DFT results

[WC] MnNi5Sn2N2 [I4/mmm, No. 139] (remark: doubtful: it includes the strain energy of another functional's geometry): energy of mixing ΔE_mix (reference states: Mn3SnN and Ni3SnN, both in space group Pm-3m) = -48.61 meV per atom